Calculated properties

According to DFT (r2SCAN), Cd2ClI5Mn [Cm, No. 8] (+3% uniaxial strain parallel to [100]) has a net moment of 0.56 μB/atom.
According to DFT (LDA), La2Mg2Pd [I4/mmm, No. 139] (+3% (001) biaxial strain) has a volume of 25.9 Å³/atom.